First-principles data

Crystal & Symmetry & Functional & Remark & Maximum on-site magnetic moment [μB] & Spontaneous magnetization [T] & Absolute spin polarisation at the Fermi level [%] & min(E_non-FM) − E_FM [meV per magnetic atom] \\
\hline
SrPd7 & P63/mmc & r²SCAN & the magnetic order is undecided & 0.17 & 0.09 & 41 & 1.2 \\
VPt₈ & I4/mmm, #139 & r²SCAN & the magnetic order is undecided & 0.59 & 0.01 & 13 & -2 \\